Within harmonic transition-state theory on RPBE//rev-vdW-DF2, the reaction RhI* → Rh* + I* on Rh(111) is found to have a log10 of the forward rate constant in s⁻¹ (200 °C) of 10.3, a log10 of the forward rate constant in s⁻¹ (300 °C) of 10.7, a log10 of the forward rate constant in s⁻¹ (400 °C) of 10.9 and a log10 of the backward rate constant in s⁻¹ (300 °C, per site at unit coverages) of 11.2.
Within harmonic transition-state theory on RPBE//rev-vdW-DF2, the surface reaction CH3NH2(ads) → CH2NH2(ads) + H(ads) on C49-TiSi2(021) with Si termination (lattice parameters a < c < b) is found to have a log10 of the forward rate constant in s⁻¹ (200 °C) of -3.4, a log10 of the forward rate constant in s⁻¹ (300 °C) of -0.8, a log10 of the forward rate constant in s⁻¹ (400 °C) of 1.0, a log10 of the backward rate constant in s⁻¹ (300 °C, per site at unit coverages) of -1.2 and a log10 of the reaction probability per collision from the gas (300 °C) of -13.4.
the reaction AlH(N(CH3)3)* → Al(N(CH3)3)* + H* on Al-terminated RuAl(100) was studied in harmonic transition-state theory on r²SCAN+rVV10//rev-vdW-DF2 (remark: the same calculation in rev-vdW-DF2 missed its lab check on barriers), where its log10 of the forward rate constant in s⁻¹ (200 °C) equals 1.6, its log10 of the forward rate constant in s⁻¹ (300 °C) equals 3.7, its log10 of the forward rate constant in s⁻¹ (400 °C) equals 5.2 and its log10 of the backward rate constant in s⁻¹ (300 °C, per site at unit coverages) equals 9.8.
Within harmonic transition-state theory on rev-vdW-DF2, the reaction RuCp2* → Ru(Cp)* + (Cp)* on Ru(0001) precovered with 1.9 (Cp) per nm² (1.59 nm² cell) (remark: this method missed its lab check on clean surfaces' barriers; DFT didn't follow the whole path; may be too fast, as any rise to the separated fragments isn't counted) is found to have a log10 of the forward rate constant in s⁻¹ (200 °C) of -0.5, a log10 of the forward rate constant in s⁻¹ (300 °C) of 1.8, a log10 of the forward rate constant in s⁻¹ (400 °C) of 3.4 and a log10 of the reaction probability per collision from the gas (300 °C, if the layer doesn't block it) of -9.5.
dissociation of adsorbed AlHBr2 into AlHBr* and Br* on Al-terminated Al3Ti(110) was studied in harmonic transition-state theory on optB88-vdW//rev-vdW-DF2 (remark: the same calculation in rev-vdW-DF2 missed its lab check on barriers), where its log10 of the forward rate constant in s⁻¹ (200 °C) equals 9.9, its log10 of the forward rate constant in s⁻¹ (300 °C) equals 10.3, its log10 of the forward rate constant in s⁻¹ (400 °C) equals 10.7, its log10 of the backward rate constant in s⁻¹ (300 °C, per site at unit coverages) equals 12.5 and its log10 of the reaction probability per collision from the gas (300 °C) equals 0.0.
CH2NH* → CHNH* + H* on Al/Ir-terminated IrAl(110) was studied in harmonic transition-state theory on r²SCAN+rVV10//rev-vdW-DF2 (remark: the same calculation in rev-vdW-DF2 missed its lab check on barriers), where its log10 of the forward rate constant in s⁻¹ (200 °C) equals 9.6, its log10 of the forward rate constant in s⁻¹ (300 °C) equals 10.2, its log10 of the forward rate constant in s⁻¹ (400 °C) equals 10.7, its log10 of the backward rate constant in s⁻¹ (300 °C, per site at unit coverages) equals 4.6 and its log10 of the reaction probability per collision from the gas (300 °C) equals 0.0.
Within harmonic transition-state theory on optB88-vdW//rev-vdW-DF2, Ir(CH2CHCH2)(ads) → Ir(ads) + CH2CHCH2(ads) on Ir(111) (remark: the same calculation in rev-vdW-DF2 missed its lab check on barriers) is found to have a log10 of the forward rate constant in s⁻¹ (200 °C) of 0.7, a log10 of the forward rate constant in s⁻¹ (300 °C) of 2.6, a log10 of the forward rate constant in s⁻¹ (400 °C) of 4.0 and a log10 of the backward rate constant in s⁻¹ (300 °C, per site at unit coverages) of 8.1.
Within harmonic transition-state theory on optB88-vdW//rev-vdW-DF2, the reaction Ta(N(CH3)2)2* → Ta(N(CH3)2)* + N(CH3)2* on N-terminated ε-TaN(10-11) (remark: the same calculation in rev-vdW-DF2 missed its lab check on barriers) is found to have a log10 of the forward rate constant in s⁻¹ (200 °C) of 4.9, a log10 of the forward rate constant in s⁻¹ (300 °C) of 6.2, a log10 of the forward rate constant in s⁻¹ (400 °C) of 7.2 and a log10 of the backward rate constant in s⁻¹ (300 °C, per site at unit coverages) of 6.4.
the reaction N2* → 2 N* on Si-terminated CoSi2(111) precovered with 16.1 Si per nm² (1.12 nm² cell) was studied in harmonic transition-state theory on r²SCAN+rVV10//rev-vdW-DF2 (remark: the same calculation in rev-vdW-DF2 missed its lab check on clean surfaces' barriers; the surface itself rearranges), where its log10 of the forward rate constant in s⁻¹ (200 °C) equals -8.6, its log10 of the forward rate constant in s⁻¹ (300 °C) equals -5.5, its log10 of the forward rate constant in s⁻¹ (400 °C) equals -3.4 and its log10 of the reaction probability per collision from the gas (300 °C) equals -18.0.
the surface reaction SiH2F* → SiHF* + H* on the Si-terminated MnP-type RhSi(011) surface (axes b < a < c) was studied in harmonic transition-state theory on rev-vdW-DF2 (remark: this method missed its lab check on barriers; the saddle is mainly another motion than the bond's breaking), where its log10 of the forward rate constant in s⁻¹ (200 °C) equals 11.3, its log10 of the forward rate constant in s⁻¹ (300 °C) equals 11.6, its log10 of the forward rate constant in s⁻¹ (400 °C) equals 11.8 and its log10 of the backward rate constant in s⁻¹ (300 °C, per site at unit coverages) equals 9.9.
the reaction Mo(CH2CHCH2)Cp(CO)2* → Mo(CH2CHCH2)(CO)2* + (Cp)* on Mo(110) precovered with 2.9 CH2CHCH2 per nm² (1.75 nm² cell) was studied in harmonic transition-state theory on RPBE//rev-vdW-DF2 (remark: the layer rearranges into a higher form than its reference, and a lower one may exist; an adsorbed state may be short-lived; the search may have missed a lower arrangement of the layer; a lower path may have been missed; only an estimate, as no saddle converged; may be too fast, as any rise to the separated fragments isn't counted; DFT didn't follow the whole path; the reactant is unbound in this method, so this means little), where its log10 of the forward rate constant in s⁻¹ (200 °C) equals -7.8, its log10 of the forward rate constant in s⁻¹ (300 °C) equals -3.8 and its log10 of the forward rate constant in s⁻¹ (400 °C) equals -1.0.
the reaction chain-C6* → 2 CCC* on Co/Si-terminated CoSi(100) (chain-C6: a chain of bare carbon atoms) was studied in harmonic transition-state theory on RPBE//rev-vdW-DF2 (remark: the barrier may be far too high, as the path may not begin at the reactant's lowest pose), where its log10 of the forward rate constant in s⁻¹ (200 °C) equals -9.0, its log10 of the forward rate constant in s⁻¹ (300 °C) equals -5.3, its log10 of the forward rate constant in s⁻¹ (400 °C) equals -2.7 and its log10 of the backward rate constant in s⁻¹ (300 °C, per site at unit coverages) equals 3.0.
cleavage of oxygen from surface-bound CH3O, with CH3 and O both staying adsorbed, on tetragonal MoSi2(112) terminated by silicon was studied in harmonic transition-state theory on r²SCAN+rVV10//rev-vdW-DF2 (remark: the same calculation in rev-vdW-DF2 missed its lab check on barriers), where its log10 of the forward rate constant in s⁻¹ (200 °C) equals -6.2, its log10 of the forward rate constant in s⁻¹ (300 °C) equals -2.7, its log10 of the forward rate constant in s⁻¹ (400 °C) equals -0.2 and its log10 of the backward rate constant in s⁻¹ (300 °C, per site at unit coverages) equals -11.6.
the elementary step Mo(NH2)I2* → MoI2* + NH2* on the Mo/N termination of β-Mo2N(001) was studied in harmonic transition-state theory on rev-vdW-DF2 (remark: this method missed its lab check on barriers; the program warned about an electronic state; the barrier may be far too high, as the path may not begin at the reactant's lowest pose), where its log10 of the forward rate constant in s⁻¹ (200 °C) equals 4.5, its log10 of the forward rate constant in s⁻¹ (300 °C) equals 6.0, its log10 of the forward rate constant in s⁻¹ (400 °C) equals 7.2 and its log10 of the backward rate constant in s⁻¹ (300 °C, per site at unit coverages) equals 9.1.
CH2N* → CH2* + N* on Al/Co-terminated CoAl(110) was studied in harmonic transition-state theory on optB88-vdW//rev-vdW-DF2 (remark: the same calculation in rev-vdW-DF2 missed its lab check on barriers), where its log10 of the forward rate constant in s⁻¹ (200 °C) equals -5.4, its log10 of the forward rate constant in s⁻¹ (300 °C) equals -2.1, its log10 of the forward rate constant in s⁻¹ (400 °C) equals 0.2 and its log10 of the backward rate constant in s⁻¹ (300 °C, per site at unit coverages) equals -0.2.
Within harmonic transition-state theory on rev-vdW-DF2, dissociation of adsorbed C2H5 into C2H4* and H* on Si-terminated Mo3Si(110) (remark: this method missed its lab check on barriers) is found to have a log10 of the forward rate constant in s⁻¹ (200 °C) of 1.4, a log10 of the forward rate constant in s⁻¹ (300 °C) of 3.3, a log10 of the forward rate constant in s⁻¹ (400 °C) of 4.6 and a log10 of the backward rate constant in s⁻¹ (300 °C, per site at unit coverages) of 9.4.
the reaction SiH3* → SiH2* + H* on Si/Ti-terminated Ti5Si3(0001) was studied in harmonic transition-state theory on RPBE//rev-vdW-DF2 (remark: the program warned about an electronic state), where its log10 of the forward rate constant in s⁻¹ (200 °C) equals 5.5, its log10 of the forward rate constant in s⁻¹ (300 °C) equals 6.8 and its log10 of the forward rate constant in s⁻¹ (400 °C) equals 7.7.
Within harmonic transition-state theory on r²SCAN+rVV10//rev-vdW-DF2, the dissociation step *CH3C(O)CHC(O)O → *CH3C(CH)O + *CO2 on the (111) facet of Cu (remark: the same calculation in rev-vdW-DF2 missed its lab check on barriers) is found to have a log10 of the forward rate constant in s⁻¹ (200 °C) of 4.9, a log10 of the forward rate constant in s⁻¹ (300 °C) of 6.5, a log10 of the forward rate constant in s⁻¹ (400 °C) of 7.6 and a log10 of the backward rate constant in s⁻¹ (300 °C, per site at unit coverages) of 6.8.
CH3C(CH)NCHCHNC(CH2)CH3* → CH3C(CH)NCHCHNC(CH)CH3* + H* on Al/Ni-terminated NiAl(110) was studied in harmonic transition-state theory on optB88-vdW//rev-vdW-DF2 (remark: the same calculation in rev-vdW-DF2 missed its lab check on barriers), where its log10 of the forward rate constant in s⁻¹ (200 °C) equals 9.5, its log10 of the forward rate constant in s⁻¹ (300 °C) equals 10.1, its log10 of the forward rate constant in s⁻¹ (400 °C) equals 10.6 and its log10 of the backward rate constant in s⁻¹ (300 °C, per site at unit coverages) equals 8.3.
Within harmonic transition-state theory on r²SCAN+rVV10//rev-vdW-DF2, the splitting of adsorbed C2 into 2 adsorbed carbon atoms on the (100) face of HfN terminated by hafnium and nitrogen (remark: the same calculation in rev-vdW-DF2 missed its lab check on barriers; the program warned about an electronic state) is found to have a log10 of the forward rate constant in s⁻¹ (200 °C) of -18.8, a log10 of the forward rate constant in s⁻¹ (300 °C) of -13.3, a log10 of the forward rate constant in s⁻¹ (400 °C) of -9.5 and a log10 of the backward rate constant in s⁻¹ (300 °C, per site at unit coverages) of -1.7.
Within harmonic transition-state theory on r²SCAN+rVV10//rev-vdW-DF2, the bond scission of adsorbed BHCl2 that gives BCl2* and H* on nickel (111) (remark: the same calculation in rev-vdW-DF2 missed its lab check on barriers) is found to have a log10 of the forward rate constant in s⁻¹ (200 °C) of 11.2, a log10 of the forward rate constant in s⁻¹ (300 °C) of 11.7, a log10 of the forward rate constant in s⁻¹ (400 °C) of 12.0, a log10 of the backward rate constant in s⁻¹ (300 °C, per site at unit coverages) of 10.8 and a log10 of the reaction probability per collision from the gas (300 °C) of 0.0.
Within harmonic transition-state theory on r²SCAN+rVV10//rev-vdW-DF2, the reaction RhCl(PF3)2* + H* → Rh(PF3)2* + HCl* on Al/Rh-terminated RhAl(110) (remark: the same calculation in rev-vdW-DF2 missed its lab check on barriers; only an estimate, as no saddle converged) is found to have a log10 of the forward rate constant in s⁻¹ (200 °C, per site at unit coverages) of 5.2, a log10 of the forward rate constant in s⁻¹ (300 °C, per site at unit coverages) of 6.9, a log10 of the forward rate constant in s⁻¹ (400 °C, per site at unit coverages) of 8.2 and a log10 of the backward rate constant in s⁻¹ (300 °C, per site at unit coverages) of 13.1.
Within harmonic transition-state theory on rev-vdW-DF2, the dissociation of adsorbed CHCHCHCCH into adsorbed CHCCH and C2H2 on the Si-terminated TaSi2(10-12) surface (remark: this method missed its lab check on barriers) is found to have a log10 of the forward rate constant in s⁻¹ (200 °C) of 3.1, a log10 of the forward rate constant in s⁻¹ (300 °C) of 4.8 and a log10 of the forward rate constant in s⁻¹ (400 °C) of 5.9.